When U₂Co₂Sn (space group No. 127) is calculated with MS0 (remark: doubtful), the net magnetic moment μ is 0.29 μB per atom.
When a (001) film of RaCrS2 (about 9 Å thick (on the ordered crystal's own axes), with Se for the outermost S) is calculated with r2SCAN meta-GGA, the net magnetic moment μ is 1.00 μB per atom.
When PtNi₈ (space group No. 139) is calculated with HSE06 hybrid DFT, the net magnetic moment μ is 0.80 μB per atom.
When K₂MnH₆(110) surface (space group No. 225) (5.7 Å film) is calculated with DFT (PBEsol), the net magnetic moment μ is 0.33 μB per atom.
We ran DFT-LDA on TlFeBr₃(001) surface (space group No. 62) (15.1 Å film) and found that its net magnetic moment μ is 0.80 μB per atom.
When Y₂NiF₈(001) surface (space group No. 12) (8.6 Å film) is calculated with DFT (PBEsol), the net magnetic moment μ is 0.18 μB per atom.
When ZrFe₄SiGe (space group No. 65) is calculated with rVV10, the net magnetic moment μ is 0.47 μB per atom.
When Cu₂Ni₃Pd₂ (space group No. 8) is calculated with DFT (PBEsol), the net magnetic moment μ is 0.29 μB per atom.
We ran optPBE-vdW on Cu₈Ti₂Pt (space group No. 12) and found that its net magnetic moment μ is 0.08 μB per atom.
When MnFeAl₂(110) surface (space group No. 225) (4.1 Å film) is calculated with WC, the net magnetic moment μ is 1.14 μB per atom.
When K₂MnHgCl₆(110) surface (space group No. 2) (14.4 Å film) is calculated with DFT (PBEsol) (remark: not the ground state), the net magnetic moment μ is 0.50 μB per atom.
When Co₂Pd₃Ni(112̄0) surface (space group No. 156) (5.3 Å film) is calculated with r2SCAN meta-GGA, the net magnetic moment μ is 0.94 μB per atom.
When a (10-11) film of FeSn (about 8 Å thick, with Pb for the outermost Sn) is calculated with DFT (PBEsol), the net magnetic moment μ is 1.05 μB per atom.
We ran DFT (PBEsol) on Na₂MnBr₂Cl₂ (space group No. 25) and found that its net magnetic moment μ is 0.71 μB per atom.
We ran HISS on a 2D sheet of Mn₂NiO₈ (space group No. 147) (1 layer) and found that its net magnetic moment μ is 0.18 μB per atom.
We ran HSE06 hybrid DFT on NiCu(100) surface (space group No. 62) (3.5 Å film) and found that its net magnetic moment μ is 0.44 μB per atom.
We ran r2SCAN meta-GGA on Mn₂Ga₃ (space group No. 83) and found that its net magnetic moment μ is 1.25 μB per atom.
When CrCo₂Ge Heusler alloy is calculated with WC, the net magnetic moment μ is 1.00 μB per atom.
We ran HISS on GdPd₄In (space group No. 216) and found that its net magnetic moment μ is 1.19 μB per atom.
When RuCo2Ni3Cu2 (space group C2/m) is calculated with r2SCAN meta-GGA, the net magnetic moment μ is 0.91 μB per atom.
We ran DFT (PBEsol) on perovskite YRuO₃(100) surface (8.7 Å film) and found that its net magnetic moment μ is 0.03 μB per atom.
When the (110) surface of ScFeAl2 (space group P4/mmm) (6.2 Å film) is calculated with DFT (PBEsol), the net magnetic moment μ is 0.43 μB per atom.
When Fe₂PtNi(112̄0) surface (space group No. 166) (6.5 Å film) is calculated with HSE12s, the net magnetic moment μ is 2.04 μB per atom.
We ran HSE06 hybrid DFT on a 2D sheet of FeCuO (space group No. 129) (1 layer) (remark: not the ground state) and found that its net magnetic moment μ is 1.39 μB per atom.
When GdCd3 (space group P63/mmc) is calculated with r2SCAN meta-GGA, the net magnetic moment μ is 1.86 μB per atom.
When the (110) surface of Ti2VFe (space group P4/mmm) (6.2 Å film) is calculated with r2SCAN meta-GGA (remark: doubtful), the net magnetic moment μ is 0.44 μB per atom.
When BiMnO₃(100) surface (space group No. 62) (8.4 Å film) is calculated with DFT (PBEsol), the net magnetic moment μ is 0.80 μB per atom.
We ran r²SCAN+rVV10 on wolframite-type FeWO₄(001) surface (9.8 Å film) and found that its net magnetic moment μ is 0.67 μB per atom.
When a 2D sheet of Ti₂ZrMoSe₈ (space group No. 12) (2 layers) is calculated with DFT-LDA, the net magnetic moment μ is 0.00 μB per atom.
We ran optPBE-vdW on a thin film exposing the (101) face of Fe₈N (about 8 Å thick, with Mn for the outermost Fe) and found that its net magnetic moment μ is 2.09 μB per atom.
We ran r2SCAN meta-GGA on the (11-20) surface of Co3Ag2Cu2 (space group R3m) (6.5 Å film) and found that its net magnetic moment μ is 0.83 μB per atom.
We ran DFT (PBEsol) on CePt₂RhB (space group No. 123) and found that its net magnetic moment μ is 0.13 μB per atom.